First-principles data

When Ga$_{4}$Al$_{3}$N$_{7}$ (space group R3m) is calculated with GGA-PBEsol, the lowest optical phonon at the zone centre (negative if imaginary) is 72.77 cm⁻¹, the mean electronic relative permittivity is 5.339, the mean lattice thermal conductivity at 300 K is 108.4 W/(m K), the lattice thermal conductivity across the c axis at 300 K is 133.9 W/(m K), the lattice thermal conductivity along the c axis at 300 K is 57.48 W/(m K) and the mean lattice thermal conductivity at 300 K with a single isotope of each element is 120.4 W/(m K). When rocksalt indium(III) nitride (shear strain of +4.5% between the [110] and [001] directions) is calculated with MACE-MPA-0 (machine-learned potential), the lowest optical phonon at the zone centre (negative if imaginary) is 210.5 cm⁻¹.